Simulation summary

| compound | symmetry | theory | result |
|---|---|---|---|
| V5NiPt4 | P4/mmm | DFT (r2SCAN) | C11 438 GPa; C12 39.5 GPa; C13 149 GPa; C33 377 GPa; C44 151 GPa; C66 59.4 GPa |
| BaNiPdAs₂ | #119 | DFT (r2SCAN) | width of the hyperbolic frequency range 0.00 eV; average interband ε₂ between 800 and 2500 nm 19 |